[HSE06-D3//r2SCAN+rVV10] EtOH adsorbed on α-cristobalite SiO2(101) with 4.9 F per nm², molecular adsorbate, areal density 0.61 nm⁻² (remark: not checked against measurements): E_ads (negative for stable adsorption) = -0.43 eV